DFT results

Task: estimate the r2SCAN+rVV10 result for tungsten dioxide (WO2) (Pbcn).
Answer: crystal density 11.05 g cm⁻³, E_hull (compound itself excluded from the hull) 51 meV/atom, cohesive energy (E_coh) 6.80 eV per atom and DOS at E_F 0.18 per eV per atom
Measurements on WO2 (P21/c) find a cohesive energy of 6.71 eV per atom (heats of formation). Measurements on WO2 (monoclinic, P21/c) find a density of 10.82 g/cm³ (X-ray density).

Q: What does r2SCAN give for Cu2HgSnTe2I2 (Pmma)?
A: The crystal density is 6.31 g cm⁻³, the E_hull (compound itself excluded from the hull) is 109 meV/atom and the cohesive energy (E_coh) is 2.50 eV per atom.

Task: estimate the r2SCAN result for LuYN2 (R-3m).
Answer: crystal density 8.68 g cm⁻³, E_hull (compound itself excluded from the hull) 8 meV/atom and cohesive energy (E_coh) 6.51 eV per atom

Task: estimate the r2SCAN result for Gd2CF2 (P-3m1).
Answer: crystal density 7.84 g cm⁻³, E_hull (compound itself excluded from the hull) -71 meV/atom and cohesive energy (E_coh) 6.07 eV per atom

Q: What does r2SCAN+rVV10 give for Ca3YCoHf5Ti5SnO28 (P1)?
A: The crystal density is 6.47 g cm⁻³, the E_hull (compound itself excluded from the hull) is 24 meV/atom and the cohesive energy (E_coh) is 6.97 eV per atom.

Task: estimate the r2SCAN+rVV10 result for NH4Na2Tl3Be2InAlF14 (P1).
Answer: crystal density 5.09 g cm⁻³, E_hull (compound itself excluded from the hull) 32 meV/atom and cohesive energy (E_coh) 4.30 eV per atom

Task: estimate the PBEsol result for CaTi3N4 (R-3m).
Answer: crystal density 4.88 g cm⁻³, E_hull (compound itself excluded from the hull) -3 meV/atom and DOS at E_F 0.26 per eV per atom

Q: What does r2SCAN+rVV10 give for Ga5As5H5IBr4 (Cm)?
A: The crystal density is 4.26 g cm⁻³, the E_hull (compound itself excluded from the hull) is 28 meV/atom and the cohesive energy (E_coh) is 2.88 eV per atom.

Q: What does r2SCAN+rVV10 give for Ba6O5 (P4/mmm)?
A: The crystal density is 5.88 g cm⁻³, the E_hull (compound itself excluded from the hull) is 46 meV/atom, the cohesive energy (E_coh) is 5.04 eV per atom and the DOS at E_F is 0.31 per eV per atom.

Task: estimate the r2SCAN result for Na8Al4Ta3NbO20 (P2_1/m).
Answer: crystal density 4.81 g cm⁻³, E_hull (compound itself excluded from the hull) 22 meV/atom and cohesive energy (E_coh) 5.88 eV per atom

Task: estimate the r2SCAN result for Cs5ScWO4(BO3)2 (P21).
Answer: crystal density 4.43 g cm⁻³ and cohesive energy (E_coh) 5.49 eV per atom

Q: What does r2SCAN give for CoRu3Ga4 (Im-3m)?
A: The crystal density is 10.09 g cm⁻³, the E_hull (compound itself excluded from the hull) is 30 meV/atom, the cohesive energy (E_coh) is 4.67 eV per atom and the DOS at E_F is 0.57 per eV per atom.

Task: estimate the r2SCAN+rVV10 result for KNa3Mg2Si2S8 (P222).
Answer: crystal density 2.36 g cm⁻³ and cohesive energy (E_coh) 3.94 eV per atom

Task: estimate the r2SCAN result for Sc4ZrP5 (P6_3/mmc).
Answer: crystal density 3.78 g cm⁻³, E_hull (compound itself excluded from the hull) 38 meV/atom, cohesive energy (E_coh) 5.52 eV per atom and DOS at E_F 0.28 per eV per atom

Task: estimate the r2SCAN result for Hg2Zn (I4/mmm).
Answer: crystal density 11.99 g cm⁻³, cohesive energy (E_coh) 0.69 eV per atom and DOS at E_F 0.276 per eV per atom

Task: estimate the r2SCAN+rVV10 result for BaPr3Cu4 (Pmmm).
Answer: crystal density 6.37 g cm⁻³, E_hull (compound itself excluded from the hull) 57 meV/atom and DOS at E_F 0.99 per eV per atom

Q: What does r2SCAN+rVV10 give for As2Te2Se (P2_1)?
A: The crystal density is 5.51 g cm⁻³, the E_hull (compound itself excluded from the hull) is 37 meV/atom and the cohesive energy (E_coh) is 2.78 eV per atom.

Task: estimate the r2SCAN+rVV10 result for RuAs4 (P21/c).
Answer: crystal density 7.12 g cm⁻³, E_hull (compound itself excluded from the hull) 59 meV/atom and cohesive energy (E_coh) 4.01 eV per atom

Q: What does r2SCAN give for Cu2In3Al (P4/mmm)?
A: The crystal density is 7.36 g cm⁻³, the E_hull (compound itself excluded from the hull) is 107 meV/atom, the cohesive energy (E_coh) is 3.11 eV per atom and the DOS at E_F is 0.30 per eV per atom.

Q: What does r2SCAN give for CoNi2 (P-3m1)?
A: The crystal density is 9.23 g cm⁻³, the E_hull (compound itself excluded from the hull) is 19 meV/atom, the cohesive energy (E_coh) is 4.68 eV per atom and the DOS at E_F is 0.98 per eV per atom.

Q: What does r2SCAN+U+rVV10 give for SrNiO3 (C2/c)?
A: The crystal density is 5.68 g cm⁻³ and the E_hull (compound itself excluded from the hull) is 45 meV/atom.

Q: What does r2SCAN give for La2AlI2 (P-3m1)?
A: The crystal density is 4.81 g cm⁻³, the cohesive energy (E_coh) is 3.93 eV per atom and the DOS at E_F is 0.277 per eV per atom.

Task: estimate the r2SCAN result for Sr4La4Al6WSiO24 (Cmmm).
Answer: crystal density 6.28 g cm⁻³, E_hull (compound itself excluded from the hull) 47 meV/atom and cohesive energy (E_coh) 6.49 eV per atom

Q: What does r2SCAN give for germanium dioxide (GeO2) (P-31m)?
A: The crystal density is 6.34 g cm⁻³ and the cohesive energy (E_coh) is 4.88 eV per atom.
Experiment gives GeO2 (phase not stated) a density of 4.228 g/cm³ (given as specific gravity) and a cohesive energy of 5.01 eV per atom (heats of formation).